formula & symmetry & theory & mixing enthalpy with respect to Cm In2B2As3Sb and Cm Ga2B2As3Sb [meV atom⁻¹] \\
\hline
InGaB2As3Sb & Cm & HSE06 & -7.759 \\